DFT results

Formula	Symmetry	Method	Result	observed
BaAl2HfO6	P4/mmm	PET-OMat-S (machine-learned potential)	Hill-averaged shear modulus G_H 114.5 GPa; Hill-averaged Young's modulus 285.4 GPa; elastic modulus C11 301.9 GPa; elastic modulus C12 166.8 GPa; elastic modulus C13 108.5 GPa; elastic modulus C33 318.4 GPa	-
diamond cubic Si	No. 227	PET-OMAD-S (machine-learned potential)	Hill-averaged shear modulus G_H 50.73 GPa; Hill-averaged Young's modulus 127.6 GPa; elastic modulus C11 137.5 GPa; elastic modulus C12 63.04 GPa; elastic modulus C44 62.43 GPa; Poisson's ratio ν_H in the Hill approximation 0.258	shear modulus = 68.1 GPa (isotropic-solid value), Young's modulus = 170 GPa, C11 = 167.5 GPa (diamond), C12 = 63.9 GPa (diamond, single crystal, pure), C44 = 79.2 GPa (diamond, single crystal), Poisson's ratio = 0.27 (diamond, single crystal, 300 K)